{"formula": "Cs2KRbAu4Se4", "sg": "Imm2", "case": "+1% uniaxial strain along [100]", "xc": "r2SCAN", "lattice constant a [Å]": 7.064, "lattice constant b [Å]": 13.75, "lattice constant c [Å]": 8.608, "density [g/cm³]": 5.933, "mean distance to the nearest neighbour [Å]": 2.799, "shortest distance from Se to its first shell of neighbours [Å]": 2.432}
{"formula": "MnFe2ZnN", "sg": "P4/mmm, #123", "case": "+1% (110) biaxial strain", "xc": "PBEsol", "magnetic moment [μB/atom]": 0.77}
{"formula": "Sr2ScTaO6", "sg": "R-3", "xc": "HSE06", "electron effective mass [m_e]": 0.65}
{"formula": "Ag2CdGeSe3Te", "sg": "Cm, #8", "case": "(010) in-plane biaxial strain of +1.6%, no out-of-plane cell relaxation", "xc": "HSE06", "theoretical smallest direct gap [eV]": 0.630, "energy relative to the unstrained cell [meV/atom]": 4.613, "mean in-plane stress, positive in tension [GPa]": 1.591}
{"formula": "In4AlGaP2As4", "sg": "Cm, #8", "case": "-0.75% (001) biaxial strain", "xc": "PBE0", "remark": "doubtful: the k-mesh, or the interpolation on it, may be too coarse", "theoretical band gap [eV]": 1.65}
{"formula": "RuIr7", "sg": "Fm-3m, #225", "xc": "HSE06", "lowest optical phonon at the zone centre (negative if imaginary) [cm⁻¹]": 116.6}
{"formula": "InSb", "sg": "P42/mnm", "xc": "HSE06", "theoretical smallest direct gap [eV]": 0.317, "observed": "InSb (sphalerite, F-43m): band gap 0.17 eV (300 K, direct)"}
{"formula": "ZrTiSnTe6", "sg": "P3m1, #156", "xc": "rVV10", "volume [Å³/atom]": 31.1}